{"formula": "tungsten molybdenum silicide (WMo4Si3)", "sg": "#140", "case": "(1 0 1) slab, slab thickness = 10.9 Å", "xc": "HSE06 hybrid DFT", "calculated band gap [eV]": 0.00}
{"formula": "lanthanum bismuth telluride (LaBiTe)", "sg": "#62", "case": "neutral bismuth-on-tellurium antisite (Bi_Te), 24-atom host supercell", "xc": "HSE06 hybrid DFT", "calculated maximum gap around the Fermi energy [eV]": 0.254, "calculated occupied-unoccupied gap [eV]": 0.000}
{"formula": "rubidium lithium mercury fluoride (Rb2LiHgF6)", "sg": "#225", "xc": "DFT (PBEsol)", "longitudinal wave speed cL in a polycrystal [km s⁻¹]": 3.418}
{"formula": "Y5NiSe4", "sg": "I4/m", "case": "C substituting for Se, 1 in 12", "xc": "r2SCAN meta-GGA", "substitution energy E_sub [eV]": 3.37}
{"formula": "BaNi2P2O8", "sg": "#148", "case": "tin dopant on a phosphorus site (Sn_P), sublattice concentration 1/8", "xc": "HSE06 hybrid DFT", "remark": "not the ground state; doubtful: it includes the strain energy of another functional's geometry", "substitution energy E_sub [eV]": 7.68}
{"formula": "yttrium tin telluride (Y4SnTe4)", "sg": "#12", "case": "(0 1 0) slab, slab thickness = 4.3 Å", "xc": "PET-MAD-S 1.6 (machine-learned potential)", "surface formation energy [J m-2]": 0.64}
{"formula": "TaMoS3Se", "sg": "#26", "xc": "MS0", "remark": "doubtful: it includes the strain energy of another functional's geometry", "formation energy per atom [eV/atom]": -0.87}
{"formula": "lutetium lead chloride (Lu2PbCl2)", "sg": "#166", "case": "nanosheet, number of layers: 1", "xc": "r2SCAN+D3(BJ)", "remark": "doubtful: the gap is so narrow that the bands may be crossed or inverted", "calculated band gap [eV]": 0.10}